First-principles data

[r²SCAN+rVV10] In4Se3 [#58], at a temperature of 300 K: median vg (heat carriers, highest-κ direction) = 1.1 km s⁻¹, median lifetime of heat-carrying phonons along the direction of highest thermal conductivity = 8.3 ps